Computed values

According to rMS-RPBEl, Zr3Te2Se [R32] has a mixing enthalpy with respect to P-6m2 ZrTe and P-6m2 ZrSe of 40.70 meV per atom.